DFT results

## Si3N4/GaN (polar faces), N vacancy (charge -1; 5.3 Å into the amorphous Si3N4 from the interface at the N face (000-1) of GaN; nearest its centre are Si at 1.3 Å, Si at 1.8 Å and Si at 1.9 Å) in a stack
PBEsol on HSE06 geometries results
remark: atoms' shifts narrowly missed their lab check; one small model of the interface
defect-induced initial-state N 1s binding-energy shift for one atom 3.0 Å from the defect center (lower-valued of 2 site types at that distance): -0.68 eV
initial-state N 1s BE shift due to the defect for the atom with the higher of 2 distinct values 3.0 Å from its center: -0.56 eV
defect-induced initial-state Si 2p CLS of a single atom at 3.2 Å from the centre of the defect: -0.25 eV
defect-induced initial-state Si 2p binding-energy shift for one atom 3.4 Å from the defect center (lower-valued of 2 site types at that distance): -0.56 eV
initial-state Si 2p BE shift due to the defect for the atom with the higher of 2 distinct values 3.4 Å from its center: -0.33 eV

## Hf0.5Zr0.5O2 (orthorhombic) between TiN(111) contacts, F on O's site (1.4 Å outside the electrode's outer plane that the polarization points away from; nearest its centre are F at 0.0 Å, Ti at 2.2 Å and Ti at 2.2 Å) in a stack
PBEsol on r2SCAN geometries results
remark: atoms' shifts narrowly missed their lab check; one small model of the interface; atoms move off their sites; the stack's own moments are left out
defect-induced initial-state N 1s CLS of a single atom at 3.2 Å from the centre of the defect: 0.02 eV
defect-induced initial-state N 1s CLS of a single atom at 3.3 Å from the centre of the defect: 0.04 eV
defect-induced initial-state Ti 2p CLS of a single atom at 3.3 Å from the centre of the defect: -0.01 eV
defect-induced initial-state O 1s CLS of a single atom at 3.4 Å from the centre of the defect: 0.05 eV